Computed values

At the MACE-MPA-0 (machine-learned potential) level, a substitutional In impurity at the Cu site in L12 Cu₃Pd (Pm-3m) (1/24 substitution) shows a substitution energy E_sub of -0.33 eV. At the GGA-PBEsol level, Rb6TeSe5 (P31m) (remark: doubtful: the cell and its end members may not have kept one structure) shows a RbSe–RbTe mixing energy (P-62m endmembers as reference) of 4.721 meV per atom. According to HSE12+SOC, the MgRb₂ClBr₃(100) surface (Immm) (film thickness 12.5 Å) (remark: doubtful: it includes the strain energy of another functional's geometry) has a surface energy γ of 0.18 J/m2. According to LDA+U, Rb2CuCl2Br2 (Cmce) has a total magnetic moment per atom of 0.14 μB/atom. At the r2SCAN+rVV10 level, neutral Si on the Mn site in MnSr₂Si₂O₇ melilite (48-atom supercell) (remark: doubtful: the moment doesn't fit the electron count, so bands are partly filled on this k-mesh) shows a total magnetization of the cell of 14.08 Bohr magnetons and a largest local spin magnetic moment μ_spin of 4.205 Bohr magnetons. According to r2SCAN+SOC, a neutral Mo-on-Ir antisite in WMoRu4Ir2 (Amm2) (32-atom cell) has an average DOS within approximately ±0.4 eV of the Fermi level of 0.731 states/eV per atom. At the HSE06 hybrid DFT level, a neutral interstitial He atom in glaserite-type Mo₂NaCs₃O₈ (28-atom supercell) shows a computed largest gap near EF of 6.179 eV and a computed energy separation between the highest filled and lowest empty states of 6.179 eV. According to GGA-PBEsol, LuYSrF₈ (C2) has a median energy of optical excitations of 12.12 eV and a SrY₂F₈–SrLu₂F₈ mixing energy (C2/m endmembers as reference) of 0.355 meV per atom. According to HSE06 hybrid DFT, the In₃Ag₇(100) surface (C2/m) (film thickness 21.9 Å) has a work function of 4.09 eV. According to HSE06 hybrid DFT, neutral Zr on the Ti site (site 3 of 3) in NbTi₃Zr₂N₆ (Pm) (24-atom host supercell, chemical potentials taken from the elemental phases) (remark: doubtful: it includes the strain energy of another functional's geometry) has a formation energy of 0.06 eV. According to r2SCAN meta-GGA, a substitutional Ag impurity at the Cd site in Cd₂GeAs₄ (Pnma) (1/8 substitution) has an a-axis length of 7.260 angstrom, a unit-cell edge length b of 7.434 angstrom, a unit-cell parameter c of 12.71 angstrom, an average distance from the impurity site to the 4 nearest atoms of 2.657 angstrom and a relative change in volume per atom of -1.167 %. At the vdW-DF3-opt1 level, a substitutional Sc impurity at the Pt site in 1T-PtS₂ (1/9 substitution) shows a substitution energy E_sub of -2.59 eV. According to HISS, the (11-20) surface of CaHgBr2 (R-3m) (6.2 Å film) has a computed bandgap of 4.20 eV. At the vdW-DF3-opt1 level, a substitutional Ta impurity at the Nb site (site 1 of 2) in WNb₂ZrN₄ (P3m1) (1/8 substitution) shows a substitution energy E_sub of 0.08 eV. At the r2SCAN meta-GGA level, the AuRb₂Cl(10-10) surface (R-3m) (film thickness 5.4 Å) shows an electron affinity of 1.57 eV. At the HSE06 hybrid DFT level, the Au₂Nb(10-10) surface (P6/mmm) (film thickness 4.0 Å) shows a computed bandgap of 0.00 eV. At the GGA-PBEsol level, a neutral interstitial H atom in PbScBa₂O₆ (Fm-3m) (40-atom supercell) (remark: doubtful: the cell isn't fully relaxed) shows an average DOS within approximately ±0.4 eV of the Fermi level of 0.737 states/eV per atom. At the r2SCAN meta-GGA level, a neutral Zr interstitial in TiZr₂Mg₂ (I4/mmm) (65-atom host supercell, chemical potentials taken from the elemental phases) shows a formation energy of 3.05 eV. At the PBEsol+SOC level, a sheet of MnPd2O6 (P-31m) (1 layer) shows a total magnetic moment per atom of 0.33 μB/atom. At the TASK level, Zn₃MgS₂Te₂ (Pm) shows an electron effective mass of 0.23 m₀. According to r2SCAN meta-GGA, Cr2CoGe (F-43m) (remark: doubtful) has a reflectance R at λ = 589 nm of 46.89 %, an optical constant n at 589 nm of 4.588, an extinction coefficient k at 589 nm of 1.824, an optical constant n at 193 nm of 2.011 and an extinction coefficient k at 193 nm of 2.313. At the GGA-PBEsol level, the In₃CuAg₄(11-20) surface (P3m1) (film thickness 4.6 Å) shows a surface energy γ of 0.81 J/m2. At the HSE06 hybrid DFT level, GaB₂P₂Sb (P3m1) shows a computed smallest valence-to-conduction band gap at the same k-point of 1.199 eV and a harmonic mean of the directional hole effective masses of 0.239 m₀. At the HSE06 hybrid DFT level, the (100) surface of YTaO4 (Pmn21) (5.3 Å film) shows a computed bandgap of 4.80 eV. In experiments on YTaO4 (phase not stated), the optical gap is 5.1 eV (undoped, absorption and luminescence spectra). At the HSEsol level, a substitutional Bi impurity at the Sb site in famatinite-type Cu₃SbSe₄ (1/4 substitution) shows an average DOS within approximately ±0.4 eV of the Fermi level of 0.205 states/eV per atom. At the HSE06 hybrid DFT level, a substitutional Si impurity at the Al site in AlIn₃As₂Sb₂ (C2) (1/5 substitution) shows a computed largest gap near EF of 0.367 eV and a computed energy separation between the highest filled and lowest empty states of 0.000 eV. At the GGA-PBEsol level, a (001) film of Ba2CoN2 (about 13 Å thick (on the ordered crystal's own axes), with P for the outermost N) shows a total magnetic moment per atom of 0.36 μB/atom. At the PET-OMat-S (machine-learned potential) level, a substitutional Ni impurity at the Cu site (9-fold site) in Cu₃KSe₂ (C2/m) (1/18 substitution) shows a substitution energy E_sub of 0.44 eV. At the HISS level, Sc2Pd8Te (P4/mmm) shows an average DOS within approximately ±0.4 eV of the Fermi level of 0.196 states/eV per atom. At the MS-PBEl level, the Au₂Sb(11-20) surface (P6₃/mmc) (film thickness 10.4 Å) shows a work function of 4.64 eV. At the r2SCAN meta-GGA level, a slab model of the (001) surface of Mo (around 8 angstroms thick, outermost molybdenum swapped out for tungsten) shows an average DOS within approximately ±0.2 eV of the Fermi level of 0.815 states/eV per atom. According to r2SCAN meta-GGA, a substitutional Pt impurity at the Rh site in RhSrKH₆ (F-43m) (1/8 substitution) has a substitution energy E_sub of 0.72 eV.